Calculated properties

crystal  system  functional  remark  result
amorphous Al2O3 with 7.2 OH per nm², carrying the product of Mo(cht)(CO)3 → Mo(cht)(CO)2* + CO  reaction Mo(cht)(CO)2* + H2 → Mo(cht)(CO)2(H2) (which leaves the surface), lateral cell area: 1.11 nm²  HSE06-D3(BJ)//r2SCAN+rVV10  not checked against measurements; one patch of a glass that a learned potential made; the slab has a lower form  energy barrier with respect to the adsorbed state 0.86 eV; transition-state energy relative to the separated reactants 0.70 eV; reaction energy before product desorption, relative to the separated reactants 0.28 eV; energy of the separated products relative to the separated reactants 1.36 eV; desorption energy of the gaseous by-product 1.08 eV
OH/H2O-terminated GaN(0001), with OH on 3/4 and H2O on 1/4 of the topmost Ga atoms  reaction OH* + BuSH → SBu* + H2O (BuSH = butanethiol), 1.05 nm² slab cell, gas phase at 10 Pa  transition-state theory on r2SCAN+rVV10  this method missed its lab check on sticking probabilities; a lower path may exist; other bonds change too; the polar slab has an unscreened field; the slab has a lower form  Arrhenius activation energy of the reaction from the adsorbed state at 250 °C 1.03 eV; log₁₀ of the Arrhenius prefactor for the surface reaction starting from the adsorbed state, in s⁻¹, at 250 °C 10.6; log10 of the rate constant from the adsorbed state in s⁻¹ at 250 °C 0.6; log10(k_rev/s⁻¹) at 250 °C 2.3; log10 of the reactive sticking probability at 250 °C -11.5
Hf0.5Zr0.5O2, tetragonal, S.G. P42/nmc, 25% of cation sites occupied by Ce  relaxed lattice parameters and positions (zero stress), one Hf12Zr12Ce8O64 SQS, no configurational averaging  r2SCAN+rVV10  the tetragonal cell is distorted, and is tetragonal only on average  crystallographic density 7.953 g/cm³; ω_eff of the polar phonons 195 cm⁻¹
Si2H6 on the Si-terminated C49-TiSi2(021) surface (a < c < b)  -  rev-vdW-DF2  this method missed its lab check  adsorption energy, with more negative values meaning stronger binding -0.37 eV; E_f (vs. SiH4(g), H2(g)) -0.26 eV
Sb(SiMe3)3 adsorbed on bare Cu(111)  undissociated, 0.67 molecules/nm²  r2SCAN+rVV10  -  adsorption-induced deformation energy of the surface 0.04 eV; E(adsorbate in adsorbed geometry) − E(relaxed free adsorbate) 0.22 eV; interaction energy of the deformed adsorbate and surface -2.40 eV; nonlocal vdW term of the adsorption energy -1.09 eV
zinc-blende gallium(III) arsenide  tin-for-gallium substitution, +1 charge state, 1 × 10²⁰ defects per cm³, at 300 K within the relaxation time approximation, excluding scattering by free carriers  HSE06 (partly with r2SCAN force constants) + T-matrix and Boltzmann transport  the same calculation in r2SCAN missed its lab check on dopants that give free carriers; the defect's scattering is probably a little low  cut-off frequency below which phonon modes account for 50% of the lattice heat conduction 1.7 THz; phonon mean free path (MFP) at which cumulative κ reaches 50% of the total 200 nm
reaction CH3C(C)CHC(C)CH2* + O* → CH3C(C)CHC(C)CH* + OH* on the Ru(0001) surface  -  harmonic transition-state theory on optB88-vdW//rev-vdW-DF2  the same calculation in rev-vdW-DF2 missed its lab check on barriers  log10 of the forward reaction rate per site in s⁻¹ at unit coverages and 200 °C -5.1; log10 of the forward reaction rate per site in s⁻¹ at unit coverages and 300 °C -1.9; log10 of the forward reaction rate per site in s⁻¹ at unit coverages and 400 °C 0.4; log10(k_rev/s⁻¹) at 300 °C, per site at unit coverages 5.9
clean Si-Co-Si trilayer-terminated CoSi2(111)  surface Si atom (bonded to 3 Co and Si, and to Cl and Ti of the adsorbate; level with the adsorbate-free surface's top heavy atom) beside reacted TiCl4 (split into Cl3Ti (on Co and Si) and Cl (on Co and Si)), areal coverage of 0.91 per square nanometer  RPBE ΔSCF on r2SCAN+rVV10 geometries  its lab check passed, but had no case like this; other products may be lower  Si 2p3/2 binding energy (referenced to the Fermi level, calibrated to one measured line) 99.68 eV; binding energy offset of the silicon 2p3/2 photoemission peak from the substrate's own peak 0.18 eV
the reaction W(C6H6)2(g) + 2 SiH3N(CH3)2(g) → WSi2(s) + 2 CH3NCH2(g) + 6 C2H2(g) + 4 H2(g)  -  optB88-vdW//rev-vdW-DF2  this method missed its lab check, putting depositions too far uphill  electronic energy of reaction 13.41 eV; Gibbs free energy change at 200 °C for gaseous reactants and products each at 1 bar 5.93 eV; Gibbs free energy change at 300 °C for gaseous reactants and products each at 1 bar 4.58 eV; Gibbs free energy change at 400 °C for gaseous reactants and products each at 1 bar 3.21 eV
amorphous indium gallium zinc oxide with an atomic ratio of In:Ga:Zn = 10:1:1  In atom (neighbours O at 2.08, 2.08, 2.09, 2.20 and 2.21 Å; nearest metal Zn at 3.02 Å; 4.16 Å from the defect) at an O vacancy (charge +1; the missing O was bonded to 2 Ga and 1 Zn; nearest metals Ga at 1.8 Å, Ga at 1.9 Å, Zn at 2.1 Å, Ga at 3.2 Å and In at 3.5 Å)  LAK on r2SCAN geometries  not checked against measurements; a learned potential made the glass; it may ionize in a larger cell; the isotropic part lacks core polarization; this form is never the stable one in HSE06  a_iso(¹¹⁵In) 137 MHz; A_min(¹¹⁵In) (hyperfine principal value of smallest magnitude) 132 MHz; second-strongest principal hyperfine coupling to the indium-115 nucleus 132 MHz; largest-magnitude principal value of the ¹¹⁵In hyperfine tensor 146 MHz
gas-phase reaction CF3Cl → CF3 + Cl  -  PBE0-D3(BJ)  -  r(C-Cl), leaving ligand, reactant geometry 1.755 Å; total WMBO to the leaving ligand 1.00; relaxed force constant of the dissociating bond 315 N/m; Bader charge of the leaving ligand in the reactant -0.15 e; electronic dissociation energy to frozen fragments 367 kJ/mol
N_O defect in a-In-Zn-O (In/Zn = 5/1)  charge -1, as a nitride ion, with N bonded to Zn at 1.88 Å, Zn at 1.91 Å, In at 2.08 Å, In at 2.25 Å  r²SCAN  a learned potential made the glass; in a larger cell the conduction band may take its electrons  highest harmonic vibrational frequency of the defect atoms (host fixed) 664 cm⁻¹; Bader charge q_Bader of that N -1.50 e